| crystal | symmetry | case | theory | remark | formation energy [eV] |
|---|---|---|---|---|---|
| YNbSi₄ | Amm2, #38 | neutral carbon at an interstitial site, vs. pure elements, 30 atoms/cell | DFT (PBE) | doubtful: it includes the strain energy of another functional's geometry | 2.86 |
| monoclinic NaOH | P21/m | neutral Na vacancy, 24-atom cell, from the pure elements | PBE+D3(BJ) | doubtful: it includes the strain energy of another functional's geometry | 4.07 |
| Cd₅S₃SeTe | Cm, #8 | neutral selenium antisite on the sulfur site (site 2 of 3), vs. pure elements, 30 atoms/cell | PBE+D3 | doubtful: it includes the strain energy of another functional's geometry | 0.20 |
| lonsdaleite (C) | P63/mmc | neutral H interstitial, 72-atom cell, from the pure elements | DFT (r2SCAN) | - | 5.23 |